Simulation summary

Crystal; Case; Theory; Remark; ΔETS relative to the clean surface (gas-phase reference for both) [eV]
reaction CH3OH* → CH3* + OH* on Ru(0001) precovered with 1.3 hfac per nm²; 1.59 nm² cell, hfac: hexafluoroacetylacetonate; rev-vdW-DF2; "this method missed its lab check on clean surfaces' barriers; the barrier may be too high, as the path starts above the reactants' lowest state; the clean surface's cell may differ in width"; -0.02
surface step SiH3CH3* → CH3* + SiH3* on Si-terminated C54-TiSi2(111) with a preadsorbed CH3CH(CH3)O coverage of 4.4 nm⁻²; simulation cell of 1.36 nm² in the surface plane; optB88-vdW//rev-vdW-DF2; "the same calculation in rev-vdW-DF2 missed its lab check on clean surfaces' barriers; the layer has a lower arrangement that the search missed; the surface itself rearranges; counts from the reactant's rearranged layer; the top may be too high, as its layer is in a higher form than the reactant's; the search may have missed a lower arrangement of the layer; it binds differently on the clean surface"; 1.28
N2H4* → 2 NH2* on Cp-precovered Ir(111) (1.9 Cp/nm²); simulation cell of 1.61 nm² in the surface plane; optB88-vdW//rev-vdW-DF2; "the same calculation in rev-vdW-DF2 missed its lab check on clean surfaces' barriers; the layer has a lower arrangement that the search missed; the clean surface's cell may differ in width"; 0.47
step (CH3)2NNH2* + O* → CH3N(CH2)NH2* + OH* on Mo(110) with a preadsorbed O coverage of 10.7 nm⁻²; simulation cell of 1.12 nm² in the surface plane; optB88-vdW//rev-vdW-DF2; "the same calculation in rev-vdW-DF2 missed its lab check on clean surfaces' barriers; the layer has a lower arrangement that the search missed; the layer rearranges into a higher form than its reference, and a lower one may exist"; 1.01
the reaction Al(C2H5)3* → Al(C2H5)2* + C2H5* on Al/Rh-terminated RhAl(110) precovered with 9.9 F per nm²; 1.01 nm² cell; RPBE//rev-vdW-DF2; "the layer has a lower arrangement that the search missed; the surface itself rearranges; counts from the reactant's rearranged layer; the top may be too high, as its layer is in a higher form than the reactant's; the search may have missed a lower arrangement of the layer; may include a further rebuilding of the surface; it binds differently on the clean surface"; -0.49
reaction SiH4* → SiH3* + H* on Si-terminated NiSi2(111) precovered with 5.2 CH2CHCH2 per nm²; simulation cell of 1.15 nm² in the surface plane; optB88-vdW//rev-vdW-DF2; "the same calculation in rev-vdW-DF2 missed its lab check on clean surfaces' barriers; the layer has a lower arrangement that the search missed; the surface itself rearranges; the search may have missed a lower arrangement of the layer; it binds differently on the clean surface"; 0.55
reaction Ni(iPr-amd)2* → Ni(iPr-amd)* + iPr-amd* on Al/Ni-terminated NiAl(110) precovered with 21.9 Ni per nm²; 1.64 nm² cell, iPr-amd: N,N'-diisopropylacetamidinate; optB88-vdW//rev-vdW-DF2; "the same calculation in rev-vdW-DF2 missed its lab check on clean surfaces' barriers; the barrier may be far too high, as the path may not begin at the reactant's lowest pose; the surface itself rearranges; the program warned about an electronic state; the clean surface was searched harder than the layer; it binds differently on the clean surface"; -2.09
the reaction SiH3Cl* → SiH3* + Cl* on Ni/Si-terminated NiSi(111) precovered with 1.9 (EtCp) per nm²; 1.54 nm² cell; r2SCAN+rVV10//rev-vdW-DF2; "the same calculation in rev-vdW-DF2 missed its lab check on clean surfaces' barriers; the clean surface was searched harder than the layer; it binds differently on the clean surface; the clean surface's cell may differ in width"; -0.55
reaction SiH3N(CH3)2* → N(CH3)2* + SiH3* on Si-terminated IrSi(011) (axes b < a < c) precovered with 19.1 Ir per nm²; simulation cell of 1.57 nm² in the surface plane; optB88-vdW//rev-vdW-DF2; "the same calculation in rev-vdW-DF2 missed its lab check on clean surfaces' barriers; only an estimate, as no saddle converged; a reactant or product has no intact minimum; the clean surface's value is doubtful; further bonds break past the saddle"; -0.23
reaction Rh(CH2CHCH2)(CO)* → Rh(CH2CHCH2)* + CO* on Si-terminated MnP-type RhSi(011) (axes b < a < c) precovered with 6.3 Cl per nm²; simulation cell of 1.58 nm² in the surface plane; RPBE//rev-vdW-DF2; "the barrier may be far too high, as the path may not begin at the reactant's lowest pose; it binds differently on the clean surface; the clean surface's value is doubtful"; 0.76
Al(CH3)2Cl* splitting into Al(CH3)Cl* and CH3* on the (001) facet of θ-CuAl2, Al-terminated, with 2.2 dmap ligands per nm² preadsorbed; 1.83 nm² cell, dmap: 1-dimethylamino-2-propoxide; rev-vdW-DF2; "this method missed its lab check on clean surfaces' barriers; the surface itself rearranges; the layer rearranges into a higher form than its reference, and a lower one may exist; getting through the layer probably has a higher barrier; it binds differently on the clean surface; the clean surface's cell may differ in width"; 0.39
SiH2Cl2* → SiHCl2* + H* on Si-precovered Co/Si-terminated CoSi(100) (13.7 Si/nm²); simulation cell of 1.17 nm² in the surface plane; r2SCAN+rVV10//rev-vdW-DF2; "the same calculation in rev-vdW-DF2 missed its lab check on clean surfaces' barriers; the slab's lower magnetic state isn't used; it binds differently on the clean surface"; 1.63
decomposition of Si3H8* to SiH3SiHSiH3* + H* over silicon-terminated NbSi2(10-12) with preadsorbed fluorine (16.3 atoms/nm²); simulation cell of 1.53 nm² in the surface plane; rev-vdW-DF2; "this method missed its lab check on clean surfaces' barriers; the layer has a lower arrangement that the search missed; the surface itself rearranges; counts from the reactant's rearranged layer; may include a further rebuilding of the surface; it binds differently on the clean surface"; 1.91
reaction Pt(CH3)2(CO)2* → Pt(CH3)2(CO)* + CO* on Si-terminated PtSi(011) (axes b < a < c) precovered with 17.7 Pt per nm²; simulation cell of 1.58 nm² in the surface plane; optB88-vdW//rev-vdW-DF2; "the same calculation in rev-vdW-DF2 missed its lab check on clean surfaces' barriers; the clean surface's value is doubtful"; -1.55
the reaction TaI5* → TaI4* + I* on Al-terminated Al3Ta(110) precovered with 17.2 H per nm²; 1.4 nm² cell; optB88-vdW//rev-vdW-DF2; "the same calculation in rev-vdW-DF2 missed its lab check on clean surfaces' barriers; the surface itself rearranges; the search may have missed a lower arrangement of the layer; may include a further rebuilding of the surface; it binds differently on the clean surface"; 0.50
the reaction Ti(N(CH3)2)2Cl2* → Ti(CH3NCH2)(N(CH3)2)Cl2* + H* on Al-terminated γ-TiAl(110) precovered with 5.8 C2H5 per nm²; 1.37 nm² cell; r2SCAN+rVV10//rev-vdW-DF2; "the same calculation in rev-vdW-DF2 missed its lab check on clean surfaces' barriers; the surface itself rearranges; the energy of spin polarization is rev-vdW-DF2's; may include a further rebuilding of the surface; the slab's lower magnetic state isn't used; it binds differently on the clean surface"; 2.59
dissociation of adsorbed WF6 into adsorbed WF5 and F on H-covered, Si-terminated tetragonal WSi2(112) (7.2 H nm⁻²); simulation cell of 1.24 nm² in the surface plane; optB88-vdW//rev-vdW-DF2; "the same calculation in rev-vdW-DF2 missed its lab check on clean surfaces' barriers; the layer rearranges into a higher form than its reference, and a lower one may exist; only an estimate, as no saddle converged; the clean surface's value is doubtful; it binds differently on the clean surface"; 0.69
reaction MoH2Cp2* → MoH2(Cp)* + (Cp)* on Si-terminated tetragonal MoSi2(112) precovered with 4.8 CH3 per nm²; simulation cell of 1.65 nm² in the surface plane; r2SCAN+rVV10//rev-vdW-DF2; "the same calculation in rev-vdW-DF2 missed its lab check on clean surfaces' barriers; the surface itself rearranges; the layer rearranges into a higher form than its reference, and a lower one may exist; DFT didn't follow the whole path; it binds differently on the clean surface; the clean surface's value is doubtful"; 2.48
reaction Rh(C2H4)2(Cp)* → Rh(cyclo[CCHCHCHCH])(C2H4)2* + H* on Rh(211) precovered with 1.7 (Cp) per nm²; simulation cell of 1.78 nm² in the surface plane; RPBE//rev-vdW-DF2; "the layer rearranges into a higher form than its reference, and a lower one may exist; the search may have missed a lower arrangement of the layer; the clean surface was searched harder than the layer; the clean surface's value is doubtful"; 1.41
the reaction RuCl2* → RuCl* + Cl* on Ru/Si-terminated CsCl-type RuSi(110) precovered with 14.4 Si per nm²; 0.97 nm² cell; optB88-vdW//rev-vdW-DF2; "the same calculation in rev-vdW-DF2 missed its lab check on clean surfaces' barriers; the saddle has no imaginary mode on a rigid slab; a lower path, on which other bonds change too, may exist"; -1.41
reaction AlH3(N(CH3)3)* → AlH3* + N(CH3)3* on Al-terminated RuAl(100) precovered with 2.5 Me-amd per nm²; 1.61 nm² cell, Me-amd: N,N'-dimethylacetamidinate; rev-vdW-DF2; "this method missed its lab check on clean surfaces' barriers; only an estimate, as no saddle converged; the clean surface's cell may differ in width"; 0.19
reaction ScCp3* → Sc(cyclo[CCHCHCHCH])Cp2* + H* on Al/Sc-terminated Al3Sc(111) precovered with 2.5 (Cp) per nm²; simulation cell of 2.03 nm² in the surface plane; rev-vdW-DF2; "this method missed its lab check on clean surfaces' barriers; the surface itself rearranges; only an estimate, as no saddle converged"; 0.41
reaction Si2Cl6* → 2 SiCl3* on Ni-terminated δ-Ni2Si(100) (axes b < a < c) precovered with 3.8 CO per nm²; simulation cell of 1.05 nm² in the surface plane; r2SCAN+rVV10//rev-vdW-DF2; "the same calculation in rev-vdW-DF2 missed its lab check on clean surfaces' barriers; the layer rearranges into a higher form than its reference, and a lower one may exist; DFT didn't follow the whole path; it binds differently on the clean surface; the clean surface's value is doubtful"; 1.63
SiH3N(CH3)2* → N(CH3)2* + SiH3* on F-precovered, Si-terminated TaSi2(10-12) (15.7 F/nm²); simulation cell of 1.53 nm² in the surface plane; RPBE//rev-vdW-DF2; "the layer has a lower arrangement that the search missed; the barrier may be too high, as the path starts above the reactants' lowest state; the surface itself rearranges; counts from the reactant's rearranged layer; the top may be too high, as its layer is in a higher form than the reactant's; the search may have missed a lower arrangement of the layer; may include a further rebuilding of the surface; only an estimate, as no saddle converged; it binds differently on the clean surface"; 2.88
AlH(CH3)2* dissociation to AlH(CH3)* and CH3* on Al-precovered, Al-terminated Al3Ti(110) (17.1 added atoms/nm²); simulation cell of 1.4 nm² in the surface plane; r2SCAN+rVV10//rev-vdW-DF2; "the same calculation in rev-vdW-DF2 missed its lab check on clean surfaces' barriers; the barrier may be too high, as the path starts above the reactants' lowest state; the clean surface's value is doubtful"; 0.72
reaction SiH3CH3* → SiH2CH3* + H* on Si-terminated CoSi2(111) precovered with 4.0 (Cp) per nm²; simulation cell of 1.49 nm² in the surface plane; rev-vdW-DF2; "this method missed its lab check on clean surfaces' barriers; the layer has a lower arrangement that the search missed; the barrier may be too high, as the path starts above the reactants' lowest state; the saddle is mainly another motion than the bond's breaking; the clean surface's cell may differ in width; it binds differently on the clean surface"; 0.80